Simulation summary

- an antiparallel bilayer of MgBr2 on ZrSe2 with its upper layer shifted 7/12 of the cell's long diagonal from AbC CbA stacking, sites lettered from the bottom, anions in capitals, strained to a common lattice, AbC AcB is at 1/3: r²SCAN+rVV10 (remark: not checked against measurements) energy relative to AbC AcB stacking 13.07 meV per unit cell, interlayer spacing between the facing atomic planes 3.332 Å, electrostatic potential step (vacuum above minus below) 88.0 mV